| Compound | Case | Theory | Remark | Result |
|---|---|---|---|---|
| In interstitial in a-W2C | inserted into the largest voids, then relaxed, average over sites | RPBE on r2SCAN geometries | the same calculation in r2SCAN missed its lab check; a learned potential made the glass; an estimate, as the glass settled further at some sites; single hops understate the barrier to diffusion | solution energy at the easiest hop's saddle (against bulk In) 4.78 eV |
| Al-O cleavage by aqueous HO2⁻ (O-O bond preserved) in an Al(OH)2(H2O)-OAl(OH)2(H2O) cluster representing Al2O3 | 3 additional explicit H₂O, etchant at 1 mol L⁻¹, path starting with binding of the new group at the metal center | PBE0-D3(BJ)/SMD//B3LYP-D4 | this method missed its lab check; the change with temperature is unreliable; the metal has fewer neighbors than in many solids, so may react far more easily than its film; the metal may hold too few waters; ωB97M-V's barriers on metals are below measured ones; forms with a further bridge, which can be much lower, were left out | log10 of the Eyring rate per bond in s⁻¹ (80 °C, 1 mol/L of etchant) 6.4 |